At the DD-RSH-CAM level, the point defect K<sub>Ba</sub> in Ba<sub>2</sub>Sn<sub>3</sub>O<sub>8</sub> [C2/m] shows a (+/0) thermodynamic transition level above the valence band edge of 1.83 eV, a (+/0) thermodynamic transition level below the conduction band edge of 3.70 eV, a (0/-) thermodynamic transition level above the valence band edge of 2.14 eV and a (0/-) thermodynamic transition level below the conduction band edge of 3.38 eV. According to r2SCAN with HSE06 band edges, the point defect v<sub>Al</sub> in AlVO<sub>4</sub> [C2/m] (remark: further charges may be stable) has a zero-phonon energy for electron capture at a centre of charge +1 of 2.03 eV, an E<sub>rel</sub> (e⁻ capture at q = +1) of 0.76 eV, a mean phonon energy ħω for electron capture at q = +1 of 67 meV, a lower bound on the HR factor for electron capture at charge +1 of 11.3, a classical barrier for nonradiative electron capture in the +1 charge state of 0.54 eV and an emission maximum assuming radiative electron capture by a center of charge +1 of 1.28 eV. At the r2SCAN+rVV10 level, the point defect V<sub>C</sub>[0] in C<sub>3</sub>H<sub>5</sub>NO<sub>2</sub>SZn [P2<sub>1</sub>2<sub>1</sub>2<sub>1</sub>] (site 4a at 0.16 0.74 0.85, C-rich) shows a formation enthalpy of 0.2 eV. At the r2SCAN meta-GGA level, GdO<sub>2</sub> [C2/m] shows an E<sub>f</sub> of -3.1 eV per atom. According to r2SCAN meta-GGA, the (001) surface of Sn<sub>2</sub>O(CN<sub>2</sub>) [Pccn] (top layer a half layer of O, then N) has a mean in-plane tensile surface stress of -0.2 N/m. At the r2SCAN+rVV10 level, trigonal FeGa<sub>2</sub>S<sub>4</sub> shows an E<sub>f</sub> of -0.7 eV per atom. According to r2SCAN with HSE06 band edges, the point defect N<sub>Se</sub> in La<sub>2</sub>Ag<sub>2</sub>O<sub>2</sub>TeSe [P4mm] (remark: further charges may be stable) has a (0/-) thermodynamic transition level above the valence band edge of 0.35 eV and a (0/-) thermodynamic transition level below the conduction band edge of 1.70 eV. At the r2SCAN meta-GGA level, the (02-21) surface of Ba<sub>3</sub>SrIrO<sub>6</sub> [R-3c] (top layer O, then BaSrO (out of BaSrO<sub>2</sub>) and O and, on the other side, top layer O (out of BaSrO<sub>2</sub>), then O, Ba, Ir, Ba, O, O, BaSrO<sub>2</sub> and O) shows an average surface energy of 1.05 J/m^2 and a mean tensile surface stress τ (in-plane average) of 0.5 N/m. According to r2SCAN meta-GGA, a dilute Ti impurity in L12 ScAl<sub>3</sub> (remark: it replaces Sc; with a chemical potential of -1.92 eV for the replaced atom) has a solution energy E<sub>sol</sub> (elemental solute reference) of -1.61 eV. According to r2SCAN meta-GGA, a neutral O vacancy in clinoenstatite (MgSiO3) [P21/c] (site 4e at 0.39 0.22 0.51, O-rich) has a formation energy without structural relaxation of 6.82 eV and a variation of the total magnetic moment of 0.0 Bohr magnetons. According to r2SCAN with HSE06 band edges, the point defect Cl<sub>O</sub> in PtP<sub>2</sub>O<sub>6</sub> [Pmna] (site 8i at 0.11 0.26 0.83) has a zero-phonon line for hole capture in charge state 0 of 2.20 eV, a reorganisation energy λ for hole capture by a centre of charge 0 of 1.51 eV, a mean phonon energy ħω for hole capture at q = 0 of 36 meV, a Huang–Rhys factor (lower bound) for hole capture in the 0 charge state of 41.6 and a classical hole capture barrier from the configuration coordinate diagram (initial charge 0) of 0.08 eV. At the r2SCAN with HSE06 band edges level, the point defect H<sub>i</sub> in Rb<sub>2</sub>SbB<sub>3</sub>O<sub>8</sub> [P2<sub>1</sub>/c] shows a (+/-) thermodynamic transition level above the valence band edge of 3.74 eV and a (+/-) thermodynamic transition level below the conduction band edge of 1.93 eV. According to r2SCAN meta-GGA, the (001) surface of SrCaCuGeSi<sub>2</sub> [Fmmm] (top layer a half layer of Ca, then Ge) has a work function Φ of 2.8 eV. At the r2SCAN with HSE06 band edges level, the point defect Be<sub>B</sub> in Sr<sub>2</sub>Ca(BO<sub>3</sub>)<sub>2</sub> [R-3m] (remark: further charges may be stable; The perfect crystal gains by a distortion that a defect or a carrier set off in another calculation, so it is probably unstable at 0 K, and these numbers are for the undistorted form) shows a luminescence band width at 300 K for capture of an electron by the defect with charge 0 of 0.81 eV. According to r2SCAN meta-GGA, the (0001) surface of Gd2Co7-type La<sub>2</sub>Ni<sub>7</sub> (top layer a half layer of Ni, then La) has a mean in-plane tensile surface stress of 3.4 N/m. At the r2SCAN+rVV10 with HSE06 band edges level, the point defect Sb<sub>Se</sub> in InSe<sub>3</sub> [P1] (site 1a at 0.98 0.73 0.35, in the growth that favours it most) (remark: further charges may be stable) shows a defect formation energy of the +1 charge state for E<sub>F</sub> at the valence band edge of 0.19 eV and a defect formation energy of the -1 charge state for E<sub>F</sub> at the valence band edge of 1.48 eV.